Simulation summary

2H-WTe2 (P6_3/mmc, hexagonal), ε_biax = -4.5% in the (0001) plane | rev-vdW-DF2 | average volume per atom 24.0 Å^3/atom
Ba2SnPbO6 (I4/mmm, tetragonal) | MACE-MPA-0 (machine-learned potential) | average volume per atom 15.5 Å^3/atom
In2GeS (R3m, rhombohedral) | DFT-PBE | average volume per atom 29.7 Å^3/atom
MgBiVO5 (P2_1/c, monoclinic), ε_biax = +2.4% in the (001) plane | DFT-PBEsol | average volume per atom 14.3 Å^3/atom